LDA gives a sheet of Mo$_{3}$Se$_{2}$STe$_{3}$ (remark: doubtful: the cell and its end members may not have kept one structure) an energy of mixing from MoSeTe and MoSTe as such sheets of -3.330 meV/atom.